## ZrxRu1−xO2 (x = 0.75) (space group P21/c), randomly substituted solid solution
r2SCAN meta-GGA results
mean absolute spin magnetic moment within Ru atomic spheres: 1.09 μ_B

## CaV0.75Rh0.25O3 (space group Pnma), random alloy
r2SCAN+U results
mean absolute spin magnetic moment within V atomic spheres: 0.54 μ_B

## (GdxBi1−x)2Sn2O7 (x = 0.75) (space group Fd-3m), randomly substituted solid solution
r2SCAN meta-GGA results
remark: The cell didn't keep the structure that is given, since the atoms of one kind of site moved 0.09 Å together, so its values are those of a distorted form
mean absolute spin magnetic moment within Gd atomic spheres: 6.85 μ_B

## V0.75Zr0.25N (space group Fm-3m), random alloy
r2SCAN meta-GGA results
mean absolute spin magnetic moment within V atomic spheres: 1.28 μ_B

## In2V0.125Ti0.875O5 (space group Pnma), randomly substituted solid solution
r2SCAN+U results
mean absolute spin magnetic moment within V atomic spheres: 0.74 μ_B

## GdVxAl1−xO3 (x = 0.5) (space group Pnma), randomly substituted solid solution
r2SCAN+U results
mean absolute spin magnetic moment within Gd atomic spheres: 6.85 μ_B
mean absolute spin magnetic moment within V atomic spheres: 1.48 μ_B

## FexNi1−xB (x = 0.733) (space group Cmcm), randomly substituted solid solution
r2SCAN meta-GGA results
mean absolute spin magnetic moment within Fe atomic spheres: 1.88 μ_B

## Ni2Ge0.5Fe0.5O4 (space group Fd-3m), randomly substituted solid solution
r2SCAN+U results
mean absolute spin magnetic moment within Ni atomic spheres: 1.52 μ_B
mean absolute spin magnetic moment within Fe atomic spheres: 3.72 μ_B
mean absolute spin magnetic moment within O atomic spheres: 0.10 μ_B

## Co2Fe0.25Mn0.75Al (space group Fm-3m), randomly substituted solid solution
r2SCAN meta-GGA results
mean absolute spin magnetic moment within Co atomic spheres: 0.98 μ_B
mean absolute spin magnetic moment within Mn atomic spheres: 2.90 μ_B
mean absolute spin magnetic moment within Fe atomic spheres: 2.86 μ_B
mean absolute spin magnetic moment within Al atomic spheres: 0.10 μ_B

## NixZn1−xTiO3 (x = 0.5) (space group R-3), randomly substituted solid solution
r2SCAN+U results
mean absolute spin magnetic moment within Ni atomic spheres: 1.70 μ_B

## Ni0.375Zn0.625WO4 (space group P2/c), random alloy
r2SCAN+U results
mean absolute spin magnetic moment within Ni atomic spheres: 1.71 μ_B

## VxIr1−xO2 (x = 0.25) (space group P42/mnm), randomly substituted solid solution
r2SCAN+U results
mean absolute spin magnetic moment within Ir atomic spheres: 0.08 μ_B
mean absolute spin magnetic moment within V atomic spheres: 1.00 μ_B

## InxRh1−xN (x = 0.875) (space group P63mc), randomly substituted solid solution
r2SCAN meta-GGA results
mean absolute spin magnetic moment within Rh atomic spheres: 0.37 μ_B

## Ta2.5V2.5Ge3 (space group I4/mcm), randomly substituted solid solution
r2SCAN meta-GGA results
mean absolute spin magnetic moment within Ta atomic spheres: 0.05 μ_B
mean absolute spin magnetic moment within V atomic spheres: 0.73 μ_B

## Ba2YRu0.75Ir0.25O6 (space group Fm-3m), randomly substituted solid solution
r2SCAN meta-GGA results
mean absolute spin magnetic moment within Ir atomic spheres: 0.82 μ_B
mean absolute spin magnetic moment within Ru atomic spheres: 1.55 μ_B
mean absolute spin magnetic moment within O atomic spheres: 0.10 μ_B

## ScxMo1−xN (x = 0.625) (space group Fm-3m), randomly substituted solid solution
r2SCAN meta-GGA results
mean absolute spin magnetic moment within Mo atomic spheres: 0.43 μ_B

## MnAl1−xGax (x = 0.75) (space group P4/mmm), randomly substituted solid solution
r2SCAN meta-GGA results
mean absolute spin magnetic moment within Mn atomic spheres: 3.37 μ_B

## ScxCr1−xN (x = 0.75) (space group Fm-3m), randomly substituted solid solution
r2SCAN meta-GGA results
mean absolute spin magnetic moment within Cr atomic spheres: 2.38 μ_B

## NixMg1−xTiO3 (x = 0.625) (space group R-3), randomly substituted solid solution
r2SCAN+U results
mean absolute spin magnetic moment within Ni atomic spheres: 1.69 μ_B

## Sr2Cr0.25Al0.75TaO6 (space group Fm-3m), randomly substituted solid solution
r2SCAN+U results
mean absolute spin magnetic moment within Cr atomic spheres: 2.36 μ_B

## TiCrAlC (space group P63/mmc), randomly substituted solid solution
r2SCAN meta-GGA results
mean absolute spin magnetic moment within Cr atomic spheres: 1.29 μ_B

## (TaxRu1−x)2O5 (x = 0.625) (space group C2/c), randomly substituted solid solution
r2SCAN meta-GGA results
mean absolute spin magnetic moment within Ru atomic spheres: 1.22 μ_B
mean absolute spin magnetic moment within O atomic spheres: 0.07 μ_B

## Ni0.667Mn2.333V2O8 (space group Cmce), random alloy
r2SCAN+U results
mean absolute spin magnetic moment within Mn atomic spheres: 4.12 μ_B
mean absolute spin magnetic moment within Ni atomic spheres: 1.69 μ_B

## LaVxPd1−xO3 (x = 0.25) (space group P21/c), randomly substituted solid solution
r2SCAN+U results
remark: The cell didn't keep the structure that is given, since it was strained by 6%, so its values are those of a distorted form
mean absolute spin magnetic moment within Pd atomic spheres: 0.14 μ_B
mean absolute spin magnetic moment within V atomic spheres: 0.52 μ_B